Simulation summary

transition-state theory on optB88-vdW//r²SCAN+rVV10 (no better than guessing on published processes) run on clean Mo(110) vs. amorphous SiO2 with 4.1 OH/nm², initial uptake of tricarbonyl(trimethylenemethane)ruthenium after the inhibitor acetylacetone (enol) (100 Pa; a full layer wherever it stays), P_prec = 10 Pa (remark: r2SCAN+rVV10 missed its lab check on sticking probabilities; first steps on ideal surfaces, not a film's selectivity; one patch of a glass that a learned potential made; the limits are for a further step that takes 1 s or no time; the reference surface relaxed to a lower form; the slab has a lower form; this approach missed its lab check on selectivity; uptake on Mo(110) may be too high) finished: lower bound on the orders of magnitude by which uptake is faster on Mo(110) than on SiO2 at 250 °C = -22.6, lower bound on the orders of magnitude by which uptake is faster on Mo(110) than on SiO2 at 350 °C = -19.2, upper bound for the uptake rate on Mo(110) relative to that on SiO2, as log10, at 250 °C = -20.4, upper bound for the uptake rate on Mo(110) relative to that on SiO2, as log10, at 350 °C = -15.3